DFT results

According to r²SCAN, Sr6CaBi2F10 in I4/mmm has an a* value of 18.